DFT results

crystal & symmetry & system & expt. & method & calculated band-gap energy [eV] \\
\hline
AuCu2 & I4/mmm & -1% uniaxial strain along [110] & - & DFT-PBEsol & 0.00 \\
tin(IV) sulfide (SnS$_{2}$) & I$\bar{4}$2d, No. 122 & - & SnS2 (P-3m1): band gap = 2.17 eV & GW (G0W0@PBE) & 3.05 \\